DFT results

Ba2TaWO6 (Fm-3m), T = 300 K
functional: r2SCAN+U
frequency below which heat is carried in 100 nm grains (50%): 126 cm-1
frequency below which heat is carried in 100 nm grains (90%): 297 cm-1

AgCu2VSe4 (P-42m)
functional: r2SCAN
remark: signs depend on the cell's orientation
electrons' part of the Pockels coefficient (r63): 0.13 pm/V
electrons' part of the Pockels coefficient (r41): 0.14 pm/V

Y2Sc4S9 (P-3c1)
functional: r2SCAN
highest polar longitudinal frequency: 392 cm-1

SrBi2O4 (R-3m), p-type carriers
functional: r2SCAN+SOC
Seebeck coefficient at 600 K (doping 1e+18 per cm³): 755 μV/K
Seebeck coefficient at 600 K (doping 1e+19 per cm³): 556 μV/K
Seebeck coefficient at 600 K (doping 1e+20 per cm³): 358 μV/K
Seebeck coefficient at 600 K (doping 1e+21 per cm³): 162 μV/K

SrYAgS3 (C2/m), holes
functional: r2SCAN+SOC
highest power factor over relaxation time (300 K): 6.8 ×10¹⁰ W/(m K² s)
highest power factor over relaxation time (600 K): 12 ×10¹⁰ W/(m K² s)
highest power factor over relaxation time (900 K): 16 ×10¹⁰ W/(m K² s)

beta-HfNI
functional: HSE06+SOC
undoped conductivity over relaxation time (a, 900 K): 0.0041 ×10¹⁸ per Ω m s
undoped conductivity over relaxation time (c, 900 K): 0.00031 ×10¹⁸ per Ω m s

YAgSe2 (P2_12_12_1), p-type carriers
functional: HSE06+SOC
highest power factor over relaxation time (with a coefficient of at least 100 microvolt per K, 600 K): 8.0 ×10¹⁰ W/(m K² s)
highest power factor over relaxation time (with a coefficient of at least 100 microvolt per K, 900 K): 18 ×10¹⁰ W/(m K² s)

defect chalcopyrite HgAl2S4
functional: r2SCAN
largest Pockels coefficient: 5.31 pm/V
largest n3r: 64.1 pm/V
largest n3r over the permittivity along the field: 6.52 pm/V